Simulation summary

We ran DFT (PBEsol) on a 2D sheet of stannous oxide and found that its electron affinity is 2.55 eV.